formula	space group	case	theory	result
Al3Sc	Pm-3m	free-standing 1.18 nm thick (111) film, 5 atomic layers, 300 K, current along [10-1], by projection on atomic spheres	r2SCAN meta-GGA	proportion of the total ballistic conductance G_bal on the Al and Sc atoms of plane 1 from the top 21.6 %; proportion of the total ballistic conductance G_bal on the Al and Sc atoms of plane 2 from the top 19.6 %; proportion of the total ballistic conductance G_bal on the Al and Sc atoms of plane 3 from the top 17.6 %
TaP	I41md, tetragonal	isolated [110] wire in vacuum, 0.92 nm in diameter,, 20 atoms per unit cell, composition Ta10P10, T = 300 K, transport along the wire axis, projected onto atomic spheres	r2SCAN meta-GGA	ballistic conductance projected onto the under-coordinated atoms, normalised to the total 76.0 %